Calculated properties

| formula | symmetry | system | method | remark | optical transition energy (median) [eV] |
|---|---|---|---|---|---|
| trilithium nitride | Cmcm, orthorhombic | - | B1WC | - | 6.300 |
| CuBSSe | Cc, monoclinic | +1.6% biaxial strain in the (100) plane | TASK | - | 6.375 |
| Li3BiO4 | I-43m | on the lattice of Li3NbO4 | DFT (PBEsol) | - | 6.872 |
| NaGaTe2 | P-4m2, No. 115 | +1% biaxial strain in the (001) plane | HLE17 | - | 4.692 |
| RbNiO<sub>6</sub>I | P312, trigonal | at 6 GPa | HSE06 hybrid DFT | doubtful: two programs disagree under PBEsol | 6.967 |
| NaCaAs | F-43m | on the lattice of NaCaP | DFT (PBEsol) | - | 4.066 |
| TiSn<sub>3</sub>SSe<sub>7</sub> | Pm, monoclinic | -2.4% biaxial strain in the (001) plane, other dimensions held | MGGAC | doubtful: so small a gap may close between the k-points | 4.361 |
| SrPbPI | Pmm2, orthorhombic | on the lattice of SrPbPBr | rVV10 | - | 3.391 |